Computed values

Formula	Space group	Method	Result
Zr2B2C	R-3m	r²SCAN	lowest principal value of ρ_e-ph at 300 K from the r2SCAN functional 7.33 uOhm cm; resistivity ratio of the least conductive to the most conductive direction at the r2SCAN level 1.09; Ziman resistivity ρ_e-ph at T = 77 K (r²SCAN) 0.36 uOhm cm; temperature coefficient of resistivity (TCR) due to electron-phonon scattering at 300 K 0.528 % per K; Drude mean free time of electrons at 300 K from the r2SCAN functional 37.6 fs; ħω_p (r²SCAN) 4.10 eV
Sc6Ir2O	P21/c	r²SCAN	lowest principal value of ρ_e-ph at 300 K from the r2SCAN functional 191.01 uOhm cm
Zr6N5	P4/mmm, #123	r²SCAN	lowest principal value of ρ_e-ph at 300 K from the r2SCAN functional 50.16 uOhm cm; resistivity ratio of the least conductive to the most conductive direction at the r2SCAN level 1.25; Ziman resistivity ρ_e-ph at T = 77 K (r²SCAN) 5.97 uOhm cm; temperature coefficient of resistivity (TCR) due to electron-phonon scattering at 300 K, calculated with r2SCAN 0.413 % per K; Drude mean free time of electrons at 300 K from the r2SCAN functional 4.3 fs; ħω_p (r²SCAN) 4.61 eV
HfSc2B6	P6/mmm, #191	r²SCAN	lowest principal value of ρ_e-ph at 300 K from the r2SCAN functional 8.40 uOhm cm; resistivity ratio of the least conductive to the most conductive direction at the r2SCAN level 1.52; Ziman resistivity ρ_e-ph at T = 77 K (r²SCAN) 0.45 uOhm cm; temperature coefficient of resistivity (TCR) due to electron-phonon scattering at 300 K 0.538 % per K; Drude mean free time of electrons at 300 K from the r2SCAN functional 19.7 fs; ħω_p (r²SCAN) 5.12 eV
Y2Cu3Zn8Al6	R-3m	r²SCAN	lowest principal value of ρ_e-ph at 300 K from the r2SCAN functional 15.41 uOhm cm; resistivity ratio of the least conductive to the most conductive direction at the r2SCAN level 1.15; Ziman resistivity ρ_e-ph at T = 77 K (r²SCAN) 2.57 uOhm cm; temperature coefficient of resistivity (TCR) due to electron-phonon scattering at 300 K, calculated with r2SCAN 0.368 % per K; Drude mean free time of electrons at 300 K from the r2SCAN functional 16.6 fs; ħω_p (r²SCAN) 4.18 eV
Al4PtNi3	P4/mmm, #123	r²SCAN	lowest principal value of ρ_e-ph at 300 K from the r2SCAN functional 10.51 uOhm cm; resistivity ratio of the least conductive to the most conductive direction at the r2SCAN level 1.32; Ziman resistivity ρ_e-ph at T = 77 K (r²SCAN) 2.27 uOhm cm; temperature coefficient of resistivity (TCR) due to electron-phonon scattering at 300 K, calculated with r2SCAN 0.352 % per K; electron momentum relaxation time at 300 K (Drude model) 9.7 fs; ħω_p (r²SCAN) 6.66 eV
Ni4TbP2	P42/mnm, #136	r²SCAN	lowest principal value of ρ_e-ph at 300 K from the r2SCAN functional 39.55 uOhm cm
TaNa2H6	P-62m, #189	r²SCAN	lowest principal value of ρ_e-ph at 300 K from the r2SCAN functional 48.15 uOhm cm
CsY4BiTe4	R-3m	r²SCAN	lowest principal value of ρ_e-ph at 300 K from the r2SCAN functional 43.25 uOhm cm; resistivity ratio of the least conductive to the most conductive direction at the r2SCAN level 20.72; Ziman resistivity ρ_e-ph at T = 77 K (r²SCAN) 12.68 uOhm cm; temperature coefficient of resistivity (TCR) due to electron-phonon scattering at 300 K, calculated with r2SCAN 0.346 % per K; Drude mean free time of electrons at 300 K from the r2SCAN functional 9.0 fs; ħω_p (r²SCAN) 2.94 eV
Pd5B2	C2/c, #15	r²SCAN	lowest principal value of ρ_e-ph at 300 K from the r2SCAN functional 17.51 uOhm cm
BeNi2Si	Fm-3m, #225	r²SCAN	lowest principal value of ρ_e-ph at 300 K from the r2SCAN functional 7.90 uOhm cm; resistivity ratio of the least conductive to the most conductive direction at the r2SCAN level 1.00; Ziman resistivity ρ_e-ph at T = 77 K (r²SCAN) 1.02 uOhm cm; temperature coefficient of resistivity (TCR) due to electron-phonon scattering at 300 K 0.386 % per K; Drude mean free time of electrons at 300 K from the r2SCAN functional 10.6 fs; ħω_p (r²SCAN) 7.64 eV
W2Tc5Ge2	I4/mmm	r²SCAN	lowest principal value of ρ_e-ph at 300 K from the r2SCAN functional 23.65 uOhm cm; resistivity ratio of the least conductive to the most conductive direction at the r2SCAN level 7.84; Ziman resistivity ρ_e-ph at T = 77 K (r²SCAN) 5.07 uOhm cm; temperature coefficient of resistivity (TCR) due to electron-phonon scattering at 300 K, calculated with r2SCAN 0.363 % per K; Drude mean free time of electrons at 300 K from the r2SCAN functional 6.2 fs; ħω_p (r²SCAN) 4.85 eV